Task: estimate the hybrid DFT (HSE06) result for Li2NiBr5 (space group Cm) ((010)-plane biaxial strain: -1.6%).
Answer: theoretical band gap 1.01 eV

Task: estimate the hybrid DFT (HSE06) result for GeBi4S7 (space group Cm).
Answer: theoretical band gap 1.34 eV

Q: What does DD-PBE0 give for PAt3 (space group R-3) ((0001)-plane biaxial strain: +1.5%)?
A: The theoretical band gap is 1.75 eV.

Q: What does DFT (PBEsol) give for Sr3HfTiO7 (space group I4mm)?
A: The theoretical band gap is 1.87 eV.

Task: estimate the DFT (PBEsol) result for YMn2SnSi (space group I4mm) (uniaxial strain ∥ [110]: -1%).
Answer: theoretical band gap 0.00 eV

Task: estimate the DFT-LDA result for a 2D sheet of ordered SnSe0.5Te0.5.
Answer: theoretical band gap 0.50 eV

Q: What does hybrid DFT (HSE06) give for CaLa2ZrO6 (space group R-3)?
A: The theoretical band gap is 5.95 eV.

Task: estimate the AM05 result for Pb4Sn3S7 (space group Imm2) (uniaxial strain ∥ [100]: -4.5%).
Answer: theoretical band gap 0.00 eV

Q: What does revTPSS give for Pd3Sn (space group P63/mmc) (on the lattice of Ag3Sn)?
A: The theoretical band gap is 0.00 eV.

Task: estimate the DFT-LDA result for Hf2NbSe3Te3 (space group P3m1) ((0001) biaxial strain, ε_∥ = +2%, ε_⊥ = 0).
Answer: theoretical band gap 0.00 eV

Task: estimate the sX-LDA result for ordered Sn0.375Ge0.625Se (space group Cm) (Cm ordering, 25% unlike pairs).
Answer: theoretical band gap 0.93 eV

Task: estimate the evGW0@r²SCAN result for B2SbAs (space group Cm) (+2% uniaxial strain along [100]).
Answer: theoretical band gap 1.20 eV

Task: estimate the HSE06+D3(BJ) result for NbPt4Se8Te2 (space group P3m1) ((0001) biaxial strain, ε_∥ = +2.4%, ε_⊥ = 0).
Answer: theoretical band gap 0.00 eV

Task: estimate the HISS result for Pd2Si (space group P-62m) (-2% biaxial strain in the (10-10) plane).
Answer: theoretical band gap 0.00 eV
Experimentally, unstrained Pd2Si (P-62m) has a band gap of 0 eV (a metal, no gap).

Q: What does vdW-DF give for L12 PdCu3?
A: The theoretical band gap is 0.00 eV.
Experiment gives PdCu3 (Fm-3m) a band gap of 0 eV (a metal, no gap).

Task: estimate the HSEsol result for Sc2Ge2Te7 (space group C2/m).
Answer: theoretical band gap 0.00 eV